Calculated properties

CoCu2 (I4/mmm) by PBE → formation energy 0.13 eV per atom
MgCd4ZnS6 (Pm) by BLYP (remark: doubtful: it includes the strain energy of another functional's geometry) → formation energy -0.93 eV per atom
Bi2SbAsSe3Te3 (Pm) by r2SCAN+D3(BJ) (remark: doubtful: it includes the strain energy of another functional's geometry) → formation energy -0.24 eV per atom
Hf4Tl2Sn (Cmmm) by LDA (remark: doubtful: it includes the strain energy of another functional's geometry) → formation energy -0.02 eV per atom
In2Al3B3N8 (Pm) by PET-OMAD-S (machine-learned potential) → formation energy -0.74 eV per atom
Si2CN4 (Aea2) by optB88-vdW (remark: doubtful: it includes the strain energy of another functional's geometry) → formation energy -0.77 eV per atom
PdPtTe2 (R3m) by PBE → formation energy -0.31 eV per atom
ordered Ba0.5Sr0.5HfO3 (P4/mmm) by PBEsol → formation energy -3.40 eV per atom